Simulation summary

Compound & Case & Functional & Ga-P Wiberg bond order (bond to the leaving group) & Intrinsic atomic orbital charge on the central Ga [e] & Intrinsic atomic orbital charge on the leaving P [e] \\
\hline
second transition state in the aqueous oxidation of the Ga-P bond of Ga(OH)$_2$(H$_2$O)-PH$_2$ (a cluster model of GaP) by H$_2$O$_2$ & no further explicit waters, etchant at 1 mol/L, multistep oxidation; at this point: 3 H transfers & ωB97M-V/SMD//B3LYP-D4 & 0.77 & 1.15 & -0.05 \\